First-principles data

Ag3CrBr2F6 [P-1, triclinic] by r2SCAN+U -> ΔE_f -1.62 eV per atom
Sr3Pd3In [Cmcm, orthorhombic] by r2SCAN -> worst-axis resistivity scaling figure of merit ρ_0 × λ 47.3 ×10⁻¹⁶ Ω m²
RbSb2F7 [P21/c] by HSE06 -> calculated E_g (direct) 5.67 eV, calculated band gap including spin-orbit coupling 5.62 eV, calculated direct gap E_g,dir with spin-orbit coupling included 5.62 eV
C16H14N4OS [P-1, triclinic] by r2SCAN+rVV10 -> electron occupation of the 2p subshell per carbon atom 2.8, normalized first moment of the occupied C 2p projected density of states about the VBM -4.42 eV, electron occupation of the 1s subshell per hydrogen atom 0.7, normalized first moment of the occupied H 1s projected density of states about the VBM -5.05 eV, electron occupation of the 2p subshell per oxygen atom 4.5, normalized first moment of the occupied O 2p projected density of states about the VBM -3.71 eV
Li3CuI4 [I-42m] by r2SCAN+rVV10 -> average partial charge on lithium by Bader partitioning 0.89 e, average partial charge on copper by Bader partitioning 0.39 e, average partial charge on iodine by Bader partitioning -0.76 e
Ca2RuZnN [P4/mmm] by r2SCAN -> average partial charge on calcium by Bader partitioning 1.36 e, average partial charge on ruthenium by Bader partitioning -0.36 e, average partial charge on zinc by Bader partitioning -0.89 e, average partial charge on nitrogen by Bader partitioning -1.46 e
MnPt5 [P-62m] by r2SCAN -> largest local spin moment inside an integration sphere 4.11 μ_B
Ca4Mg3Al [P4/mmm, tetragonal] by r2SCAN -> shear modulus of elasticity 18.4 GPa, Young's modulus 45.6 GPa, lateral contraction ratio ν 0.24, density 1.82 g/cc, bulk modulus (K) 29.3 GPa, universal anisotropy factor A_U 3.0
C4H3N3O4Zn [Pca21, orthorhombic] by r2SCAN+rVV10 shifted to the HSE06 gap -> refractive index n_a at 589 nm 2.02, index of refraction along b at a wavelength of 589 nm 1.76, refractive index n_c at 589 nm 1.86
BaSb2O6 [P-31m, trigonal] by r2SCAN shifted to the HSE06 gap -> threshold energy for direct absorption of 1 per micrometer 5.36 eV, calculated absorption onset energy minus bandgap 0.53 eV, threshold energy for direct absorption of 10 per micrometer 5.69 eV, direct absorption coefficient at 589 nm 0.00 per μm, ideal solar cell efficiency η (thickness L = 0.5 μm, direct absorption) 0.0 %
C16H19BrFeO3 [P21, monoclinic] by HSE06 -> calculated band gap E_g 4.97 eV
Au5Sb3 [P4/mmm, tetragonal] by r2SCAN -> electron occupation of the 5d subshell per gold atom 9.7, band center ε_5d − E_F of occupied Au states -4.33 eV, electron occupation of the 5s subshell per antimony atom 1.8, band center ε_5s − E_F of occupied Sb states -9.46 eV, electron occupation of the 5p subshell per antimony atom 3.3, band center ε_5p − E_F of occupied Sb states -3.67 eV
Rb2CaThS4 [P2/m, monoclinic] by HSE06 -> calculated band gap E_g 3.18 eV
La6FeCl11 [C2/m, monoclinic] by r2SCAN+rVV10 -> iron electric field gradient (V_zz) 12.9 ×10²¹ V/m², η of the EFG at Fe 0.88
LuAuSi [P-6m2, hexagonal] by r2SCAN -> worst-axis resistivity scaling figure of merit ρ_0 × λ 79.5 ×10⁻¹⁶ Ω m²
NaBiZnCl6 [P-31c] by r2SCAN+rVV10 -> sodium electric field gradient (V_zz) -0.013 ×10²¹ V/m², η of the EFG at Na 0.00, absolute value of eQV_zz/h at the sodium nucleus 0.034 MHz, maximum sodium nuclear quadrupole resonance (NQR) frequency 0.017 MHz, bismuth electric field gradient (V_zz) 4.95 ×10²¹ V/m², η of the EFG at Bi 0.00
AgAu2Sn3 [Pnma] by r2SCAN -> mean Ag Bader volume 18.8 Å³, mean Au Bader volume 24.5 Å³, mean Sn Bader volume 22.3 Å³
In5Ga2 [P-1, triclinic] by r2SCAN -> first-neighbor distance r(Ga–Ga) 2.60 Å, shortest In–Ga distance 2.87 Å, first-neighbor distance r(In–In) 3.15 Å
SnMo6S8 Chevrel phase by r2SCAN -> volume-normalized absorption cross section of a small nanosphere in water (400–700 nm) 7.8 μm²/μm³, volume-normalized absorption cross section of a small nanosphere in water (700–1350 nm) 2.3 μm²/μm³
La4Pd12Al [Im-3m, cubic] by r2SCAN (remark: metallic, and in good metals electrons carry most of the heat) -> B/G ratio 4.50, longitudinal speed of sound 4.00 km s⁻¹, shear wave velocity 1.66 km s⁻¹, average speed of sound 1.87 km s⁻¹, Θ_D 210 K, minimum lattice contribution to the thermal conductivity 0.58 W/(m K)
Ta2RhC [R-3m, rhombohedral] by r2SCAN -> shortest Ta–C distance 2.17 Å, shortest Ta–Rh distance 2.77 Å
Sr3Ca4Zn [P4/mmm, tetragonal] by r2SCAN -> ΔE_f -0.03 eV per atom
C14H12Cl2CuN4S2 [P21] by r2SCAN+rVV10 -> shortest N–H distance 1.01 Å, shortest C–H distance 1.08 Å, shortest C–N distance 1.32 Å, first-neighbor distance r(C–C) 1.39 Å, shortest C–S distance 1.74 Å, shortest Cu–N distance 1.97 Å
PbZn(SO4)2 [R-3] by r2SCAN+SOC -> spin splitting ΔE_VB 0.00 meV, α (VB spin splitting) 0.00 eV Å, CB spin splitting 0.00 meV, spin-splitting strength α in the conduction band 0.00 eV Å
CdNiIO6 [P-31c] by r2SCAN -> ΔE_f -0.79 eV per atom
LaRh3Ga2 [P6/mmm, hexagonal] by r2SCAN -> electron occupation of the 5d subshell per lanthanum atom 2.0, band center ε_5d − E_F of occupied La states -2.60 eV, electron occupation of the 4f subshell per lanthanum atom 0.2, band center ε_4f − E_F of occupied La states -1.78 eV, electron occupation of the 4d subshell per rhodium atom 8.4, band center ε_4d − E_F of occupied Rh states -2.33 eV
Sc2TiGa9 [P4/mmm] by r2SCAN -> calculated band gap E_g 0.00 eV
BaCaBi [I4/mmm, tetragonal] by r2SCAN+rVV10 -> average partial charge on barium by Bader partitioning 1.19 e, average partial charge on calcium by Bader partitioning 1.18 e, average partial charge on bismuth by Bader partitioning -2.01 e
Bi2CuZrS5 [Cmc21, orthorhombic] by r2SCAN+rVV10 -> electron occupation of the 3p subshell per sulfur atom 4.7, band center ε_3p − E_F of occupied S states -4.10 eV
FrBiTe2 [R-3m, rhombohedral] by HSE06 -> calculated band gap E_g 1.53 eV
Ti3TaGa2N2 [P3m1, trigonal] by r2SCAN (remark: metallic, and in good metals electrons carry most of the heat) -> B/G ratio 1.61, longitudinal speed of sound 6.59 km s⁻¹, shear wave velocity 3.84 km s⁻¹, average speed of sound 4.26 km s⁻¹, Θ_D 538 K, minimum lattice contribution to the thermal conductivity 1.4 W/(m K)
Sc3Pt2Ga3 [P-62m, hexagonal] by r2SCAN -> scandium electric field gradient (V_zz) 3.83 ×10²¹ V/m², η of the EFG at Sc 0.42, absolute value of eQV_zz/h at the scandium nucleus 20.4 MHz, maximum scandium nuclear quadrupole resonance (NQR) frequency 4.29 MHz, gallium electric field gradient (V_zz) -6.49 ×10²¹ V/m², η of the EFG at Ga 0.41